Calculated properties

formula & symmetry & system & functional & remark & result & experiment \\
\hline
HfTiO4 & P21/m & (010) slab, 7.3 Å thick & PBE+U & doubtful: the cells may differ in a second way, such as a distortion that only some of them made, so their differences needn't come from the stated change & electron affinity (EA) 3.72 eV & - \\
MoSeTe & Pm & - & PBE+D3(BJ) & - & formation energy -0.40 eV atom⁻¹ & - \\
SnS2 & Fdd2 & - & DFT (LDA) & doubtful: it relaxed to a cell whose proportions differ from the given one's by over 8% & volume 25.1 Å3/atom & - \\
2H graphite (C) & - & substitutional O (OC) (site 1 of 2), +3% (0001) epitaxial strain, dopant fraction 1/48 & DFT (LDA) & - & calculated gap between the highest occupied and lowest unoccupied levels 0.000 eV & - \\
Ni6Al5In4 & R3 & - & DFT (r2SCAN) & doubtful: it includes the strain energy of another functional's geometry & mixing energy relative to Ni2In3 and Ni2Al3 in the P-3m1 structure 50.51 meV per atom & - \\
In2GaAs2Sb & Imm2 & (010) surface, 6.4 Å film & DFT (r2SCAN) & - & ionization potential 4.69 eV & - \\
W2S3Se & C2/m & - & PBE+D3(BJ) & - & calculated bandgap energy 0.84 eV & - \\
chalcopyrite CdGeAs2 & I-42d & - & DFT-PBEsol & - & formation energy -0.06 eV atom⁻¹ & formation enthalpy -64.8 kJ/mol, or -0.168 eV/atom \\